Computed values

At the HSE level, Au2GaGe2 (space group No. 36) shows a theoretical band gap of 0.00 eV.
According to HSE, V6MnCo (space group No. 65) (at 2.5 GPa) has a volume of 11.9 Å³ per atom.